{"compound": "Sc2Pt8GaSb", "space_group": "R3m, #160", "method": "PBE", "volume [Å3/atom]": 18.0}
{"compound": "thortveitite (Sc2Si2O7)", "space_group": "C2/m, #12", "system": "biaxially strained by +2% in the (001) plane", "method": "rigid-ion Morse (force field)", "strain energy [meV per atom]": 6.462, "direction-averaged in-plane stress σip (positive for tension) [GPa]": 4.277}
{"compound": "Sn", "space_group": "Fm-3m, #225", "method": "PBE", "density of states N(E) averaged over approximately EF ± 0.2 eV [states/eV per atom]": 0.548, "mean magnitude of the group velocity on the Fermi surface [10⁵ m/s]": 14.50, "isotropically averaged Drude plasma energy [eV]": 10.55, "ρ × λ (directional average) [10⁻¹⁶ Ω m²]": 6.668, "energy difference ΔE relative to the diamond-type (A4) structure [meV per atom]": 63.14}
{"compound": "hawleyite (CdS)", "method": "HSE06@PBE", "calculated bandgap [eV]": 2.02, "expt.": "band gap = 2.4 eV (zincblende, 300 K, direct)"}
{"compound": "rock-salt LiCl", "space_group": "Fm-3m, #225", "system": "biaxially strained by +4.5% in the (110) plane", "method": "LDA", "strain energy [meV per atom]": 15.39, "direction-averaged in-plane stress σip (positive for tension) [GPa]": 3.343}
{"compound": "In3Al3As2Sb4", "space_group": "P3m1, #156", "method": "PBEsol", "enthalpy of formation [eV/atom]": -0.14}
{"compound": "HfZr3N4", "space_group": "P4/mmm, #123", "method": "SevenNet-l3i5 (machine-learned potential)", "K0 [GPa]": 248}
{"compound": "MgZnO2", "space_group": "P3m1, #156", "system": "biaxially strained by -2% in the (0001) plane", "method": "PBE", "remark": "without LO-TO splitting", "highest-frequency Γ mode without LO–TO splitting [1/cm]": 533}
{"compound": "ZnSnO2", "space_group": "P4mm", "method": "PBE+D2", "remark": "doubtful", "harmonic average of the effective mass of holes over crystal directions [m₀]": 1.102}
{"compound": "periclase (MgO)", "system": "biaxially strained by +1.2% in the (001) plane", "method": "GW (G0W0@PBEsol)", "calculated Eg (direct) [eV]": 6.711, "expt.": "unstrained MgO (rock-salt, Fm-3m): band gap = 7.8 eV (approximate)"}
{"compound": "Hf7V", "space_group": "P-6m2, #187", "method": "PET-OMat-S (machine-learned potential)", "Hill shear modulus [GPa]": 47.53, "Young's modulus (Voigt–Reuss–Hill average) [GPa]": 124.0, "C11 [GPa]": 160.2, "C12 [GPa]": 72.27, "C13 [GPa]": 73.09, "C33 [GPa]": 202.8}
{"compound": "Ag3Cu9Sn4", "space_group": "Pm", "system": "+3% uniaxial strain along [001]", "method": "RPBE", "remark": "doubtful", "density of states N(E) averaged over approximately EF ± 0.4 eV [states/eV per atom]": 0.275, "strain energy [meV per atom]": 3.046}